Calculated properties

At the HSE level, Cs2Pb2O3 [#166] shows a formation energy of -1.2 eV per atom. At the r²SCAN+rVV10, calibrated level, SbBr3 [#148] shows an isomer shift of ¹²¹Sb of -8.15 mm/s. At the r²SCAN+rVV10 level, AgInTeS [#24] shows a hole mass in the heaviest direction of 1.06 mₑ, a holes' distance to the next band at their edge of 0.00 eV, an electrons' least distance to the next band, among the states near their edge of 1.88 eV, a holes' least distance to the next band, among the states near their edge of 0.00 eV and a complexity factor of the electrons of 0.9. At the r²SCAN level, Y3CSb [#221] shows a share of sunlight that a flat surface absorbs of 52 %, a plasmonic quality −ε1/ε2 at 633 nm of 0.27, a reflectance at 633 nm of 43 %, a contrast of the reflectance between polarisations at 633 nm of 0 points and a ratio of the second-greatest to the greatest of the three principal plasma energies of 1. At the HSE level, LiInSnTe4 [#82] shows a computed band gap of 1.5 eV. At the GGA-PBEsol level, Pb2CdAuO6 [#65] shows a formation energy of -0.8 eV per atom. At the r²SCAN level, Na2Au3Ge [#166] shows a volume of 20 Å³ per atom. At the r²SCAN+rVV10 level, CsI2F3 [#139] shows a volume of 28 Å³ per atom.